Calculated properties

L12 YPt3 (Pm-3m), +2% biaxial strain in the (001) plane by GGA-PBEsol -> lowest zone-center optical phonon frequency (negative if imaginary) 107.5 cm⁻¹, phonon-limited basal-plane resistivity at 300 K 16.17 uOhm cm, phonon-induced electrical resistivity in the c direction at 300 K 15.12 uOhm cm, e-ph coupling constant 0.300, average distance an electron travels between collisions at 300 K 9.481 nm
MgCdTe2 (No. 156) by GGA-PBEsol -> incompressibility 39 GPa
Ti3YN4 (No. 221) by PET-OMAD-S (machine-learned potential) -> formation energy from the elements -1.74 eV atom⁻¹
zinc-blende BeTe, pressurized to 4 GPa by GGA-PBEsol -> ε(0) 8.5
cubic GaAs by PBE0 -> calculated bandgap 2.06 eV; vs expt.: band gap 1.43 eV (zincblende)
CsNaS (P4/nmm) by r2SCAN meta-GGA -> calculated direct band gap 3.183 eV
Mo2AsN (No. 187) by r2SCAN meta-GGA -> θ_D from the mean sound velocity 546.6 K
wurtzite ZnO (P63mc) by PBEsol on HSE06 bands with spin–orbit coupling -> directionally averaged electron mobility at 300 K 313.4 cm² V⁻¹ s⁻¹, μ_e in the basal plane at 300 K 337.4 cm² V⁻¹ s⁻¹, electron mobility along the c axis at 300 K 265.4 cm² V⁻¹ s⁻¹; vs expt.: electron mobility 200 cm²/(V s) (wurtzite, bulk), electron mobility 150 cm²/(V s) (in the basal plane), electron mobility 96 cm²/(V s) (hexagonal, single crystal, 6.6e+17 carriers per cm³, along c, Hall mobility, hydrothermal, n-type)
B1 KBr by PBE0 -> calculated bandgap 6.51 eV; vs expt.: band gap 7.6 eV
Al4Ba (No. 69) by PET-OMAD-S (machine-learned potential) -> cell volume per atom 22.9 Å³/atom
w-AlN by HSE06@PBE -> calculated bandgap 5.54 eV; vs expt.: band gap 6.28 eV (hexagonal, 0 K)
KF (No. 225) by GGA-PBEsol -> average electron effective mass 0.54 m_0